Computed values

Compound & Symmetry & Method & Remark & Result \\
\hline
intermetallic MnPd$_{6}$In & P4/mmm, #123 & SevenNet-0 (machine-learned potential) & - & isotropic shear modulus μ (Hill approximation) 41.74 GPa; polycrystalline Young's modulus (Hill) 114.1 GPa; elastic tensor component C$_{11}$ 173.6 GPa; elastic tensor component C$_{12}$ 127.8 GPa; elastic tensor component C$_{13}$ 127.9 GPa; elastic tensor component C$_{33}$ 173.7 GPa \\
intermetallic RhRu$_{4}$Ni$_{3}$ & P2/m, #10 & MACE-MPA-0 (machine-learned potential) & - & isotropic shear modulus μ (Hill approximation) 131.8 GPa; polycrystalline Young's modulus (Hill) 337.3 GPa; Voigt-Reuss-Hill Poisson ratio ν$_{VRH}$ 0.280; longitudinal acoustic velocity (polycrystalline average) 6.290 km s⁻¹; aggregate shear-wave velocity V$_{S}$ 3.480 km s⁻¹; Θ$_{D}$ (elastic) 490.5 K \\
ordered Sr$_{0.75}$Ca$_{0.25}$O & Pm$\bar{3}$m, #221 & rigid-ion Morse (force field) & - & isotropic shear modulus μ (Hill approximation) 45.56 GPa; polycrystalline Young's modulus (Hill) 115.5 GPa; elastic tensor component C$_{11}$ 186.3 GPa; elastic tensor component C$_{12}$ 31.48 GPa; elastic tensor component C$_{44}$ 31.47 GPa; Voigt-Reuss-Hill Poisson ratio ν$_{VRH}$ 0.268 \\
Ag8Cu & C2/m & PET-OMat-S (machine-learned potential) & - & isotropic shear modulus μ (Hill approximation) 22.62 GPa; polycrystalline Young's modulus (Hill) 62.59 GPa; Voigt-Reuss-Hill Poisson ratio ν$_{VRH}$ 0.383; longitudinal acoustic velocity (polycrystalline average) 3.469 km s⁻¹; aggregate shear-wave velocity V$_{S}$ 1.508 km s⁻¹; Θ$_{D}$ (elastic) 196.5 K \\
cadmium platinum oxide (Cd$_{2}$PtO$_{4}$) & Cmmm, #65 & BEEF-vdW & - & isotropic shear modulus μ (Hill approximation) 40.42 GPa; polycrystalline Young's modulus (Hill) 106.6 GPa; Voigt-Reuss-Hill Poisson ratio ν$_{VRH}$ 0.318; longitudinal acoustic velocity (polycrystalline average) 4.449 km s⁻¹; aggregate shear-wave velocity V$_{S}$ 2.297 km s⁻¹ \\
Li3NbO4 & I-42m & GGA-PBEsol & - & isotropic shear modulus μ (Hill approximation) 31.49 GPa; polycrystalline Young's modulus (Hill) 80.92 GPa; elastic tensor component C$_{11}$ 85.35 GPa; elastic tensor component C$_{12}$ 51.55 GPa; elastic tensor component C$_{13}$ 51.59 GPa \\
fluorite-type PdH$_{2}$ & - & HSE & - & isotropic shear modulus μ (Hill approximation) 25.82 GPa; polycrystalline Young's modulus (Hill) 73.65 GPa; Voigt-Reuss-Hill Poisson ratio ν$_{VRH}$ 0.426; longitudinal acoustic velocity (polycrystalline average) 4.909 km s⁻¹; aggregate shear-wave velocity V$_{S}$ 1.759 km s⁻¹; Θ$_{D}$ (elastic) 308.2 K \\
intermetallic Ta$_{3}$Cu$_{5}$ & Cmmm, #65 & PET-OMat-S (machine-learned potential) & doubtful: it relaxed to a cell whose proportions differ from the given one's by over 8% & isotropic shear modulus μ (Hill approximation) 42.02 GPa; polycrystalline Young's modulus (Hill) 116.6 GPa; Voigt-Reuss-Hill Poisson ratio ν$_{VRH}$ 0.387; longitudinal acoustic velocity (polycrystalline average) 4.288 km s⁻¹; aggregate shear-wave velocity V$_{S}$ 1.841 km s⁻¹; Θ$_{D}$ (elastic) 254.5 K \\
intermetallic TiAl$_{5}$TaCr$_{2}$ & Cm, #8 & PET-OMat-S (machine-learned potential) & - & isotropic shear modulus μ (Hill approximation) 59.57 GPa; polycrystalline Young's modulus (Hill) 155.5 GPa; Voigt-Reuss-Hill Poisson ratio ν$_{VRH}$ 0.305; longitudinal acoustic velocity (polycrystalline average) 6.056 km s⁻¹; aggregate shear-wave velocity V$_{S}$ 3.205 km s⁻¹; Θ$_{D}$ (elastic) 433.6 K \\
silver zirconium chloride (Ag$_{2}$ZrCl$_{6}$) & R$\bar{3}$, #148 & DFT-LDA & - & isotropic shear modulus μ (Hill approximation) 10.34 GPa; polycrystalline Young's modulus (Hill) 28.11 GPa; elastic tensor component C$_{11}$ 48.77 GPa; elastic tensor component C$_{12}$ 26.37 GPa; elastic tensor component C$_{13}$ 24.89 GPa \\
intermetallic Fe$_{5}$Pt$_{4}$Pd & Pmmm, #47 & EAM (force field) & - & isotropic shear modulus μ (Hill approximation) 58.03 GPa; polycrystalline Young's modulus (Hill) 158.9 GPa; Voigt-Reuss-Hill Poisson ratio ν$_{VRH}$ 0.369; longitudinal acoustic velocity (polycrystalline average) 4.316 km s⁻¹; aggregate shear-wave velocity V$_{S}$ 1.967 km s⁻¹; Θ$_{D}$ (elastic) 281.4 K \\
intermetallic CoRh$_{6}$Ni & I4/mmm, #139 & PET-OMat-S (machine-learned potential) & - & isotropic shear modulus μ (Hill approximation) 119.7 GPa; polycrystalline Young's modulus (Hill) 302.9 GPa; maximum zone-centre vibrational frequency of the computational cell 238.1 cm⁻¹; Voigt-Reuss-Hill Poisson ratio ν$_{VRH}$ 0.266; longitudinal acoustic velocity (polycrystalline average) 5.732 km s⁻¹; aggregate shear-wave velocity V$_{S}$ 3.238 km s⁻¹ \\
KSbSeTe & R3m, #160 & PET-MAD-S 1.6 (machine-learned potential) & - & isotropic shear modulus μ (Hill approximation) 15.91 GPa; polycrystalline Young's modulus (Hill) 40.29 GPa; elastic tensor component C$_{11}$ 52.34 GPa; elastic tensor component C$_{12}$ 17.23 GPa; elastic tensor component C$_{13}$ 18.72 GPa; elastic tensor component C$_{33}$ 44.54 GPa \\
intermetallic HfPt$_{8}$ & I4/mmm, #139 & MACE-MPA-0 (machine-learned potential) & - & isotropic shear modulus μ (Hill approximation) 71.41 GPa; polycrystalline Young's modulus (Hill) 195.0 GPa; elastic tensor component C$_{11}$ 347.8 GPa; elastic tensor component C$_{12}$ 172.4 GPa; elastic tensor component C$_{13}$ 207.1 GPa; elastic tensor component C$_{33}$ 300.3 GPa \\
ordered Ba$_{0.25}$Ca$_{0.75}$O & Cmmm, #65 & GGA-PBEsol & - & isotropic shear modulus μ (Hill approximation) 59.45 GPa; polycrystalline Young's modulus (Hill) 149.1 GPa; Voigt-Reuss-Hill Poisson ratio ν$_{VRH}$ 0.254; longitudinal acoustic velocity (polycrystalline average) 6.447 km s⁻¹; aggregate shear-wave velocity V$_{S}$ 3.704 km s⁻¹ \\
H4PbNCl3 & R3 & GGA-PBEsol & - & isotropic shear modulus μ (Hill approximation) 6.50 GPa; polycrystalline Young's modulus (Hill) 18.14 GPa; elastic tensor component C$_{11}$ 35.57 GPa; elastic tensor component C$_{12}$ 26.18 GPa; elastic tensor component C$_{13}$ 23.84 GPa \\
CaAlBSnO$_{6}$ & R3, #146 & PET-OMat-S (machine-learned potential) & - & isotropic shear modulus μ (Hill approximation) 29.84 GPa; polycrystalline Young's modulus (Hill) 81.11 GPa; elastic tensor component C$_{11}$ 184.7 GPa; elastic tensor component C$_{12}$ 110.8 GPa; elastic tensor component C$_{13}$ 53.72 GPa; elastic tensor component C$_{33}$ 112.0 GPa \\
MnV5Cr2 & I4/mmm & GGA-PBEsol & doubtful & isotropic shear modulus μ (Hill approximation) 55.90 GPa; Voigt-Reuss-Hill Poisson ratio ν$_{VRH}$ 0.389 \\
lanthanum palladium gallium silicide (La$_{2}$Pd$_{4}$Ga$_{3}$Si) & P$\bar{4}$m2, #115 & SevenNet-0 (machine-learned potential) & - & isotropic shear modulus μ (Hill approximation) 15.25 GPa; polycrystalline Young's modulus (Hill) 43.51 GPa; elastic tensor component C$_{11}$ 117.5 GPa; elastic tensor component C$_{12}$ 76.20 GPa; elastic tensor component C$_{13}$ 95.75 GPa; elastic tensor component C$_{33}$ 130.7 GPa \\
intermetallic Nb$_{2}$WMo$_{4}$ & Fmm2, #42 & PET-OMAD-S (machine-learned potential) & - & isotropic shear modulus μ (Hill approximation) 78.80 GPa; polycrystalline Young's modulus (Hill) 212.2 GPa; Voigt-Reuss-Hill Poisson ratio ν$_{VRH}$ 0.346; longitudinal acoustic velocity (polycrystalline average) 5.467 km s⁻¹; aggregate shear-wave velocity V$_{S}$ 2.651 km s⁻¹; Θ$_{D}$ (elastic) 352.4 K \\
ordered CaCuCrTe$_{0.5}$S$_{2.5}$ & Pm, #6 & GGA-PBEsol & - & isotropic shear modulus μ (Hill approximation) 31.42 GPa; polycrystalline Young's modulus (Hill) 81.23 GPa; max. atomic spin moment m$_{s}$ 2.802 μB; Voigt-Reuss-Hill Poisson ratio ν$_{VRH}$ 0.293; longitudinal acoustic velocity (polycrystalline average) 4.889 km s⁻¹; aggregate shear-wave velocity V$_{S}$ 2.647 km s⁻¹ \\
In5AlP3Sb3 & Amm2 & MACE-MPA-0 (machine-learned potential) & - & isotropic shear modulus μ (Hill approximation) 18.10 GPa; polycrystalline Young's modulus (Hill) 48.65 GPa; Voigt-Reuss-Hill Poisson ratio ν$_{VRH}$ 0.344; longitudinal acoustic velocity (polycrystalline average) 3.597 km s⁻¹; aggregate shear-wave velocity V$_{S}$ 1.755 km s⁻¹; Θ$_{D}$ (elastic) 200.9 K \\
ZrFePt₄ & F4̄3m & EAM (force field) & - & isotropic shear modulus μ (Hill approximation) 53.60 GPa; polycrystalline Young's modulus (Hill) 147.8 GPa; elastic tensor component C$_{11}$ 278.1 GPa; elastic tensor component C$_{12}$ 166.6 GPa; elastic tensor component C$_{44}$ 52.21 GPa; Voigt-Reuss-Hill Poisson ratio ν$_{VRH}$ 0.379 \\
intermetallic MnFeSn$_{2}$ & P4/mmm, #123 & PET-OMat-S (machine-learned potential) & not the ground state & isotropic shear modulus μ (Hill approximation) 35.71 GPa; polycrystalline Young's modulus (Hill) 97.98 GPa; elastic tensor component C$_{11}$ 169.3 GPa; elastic tensor component C$_{12}$ 111.4 GPa; elastic tensor component C$_{13}$ 97.05 GPa; elastic tensor component C$_{33}$ 200.2 GPa \\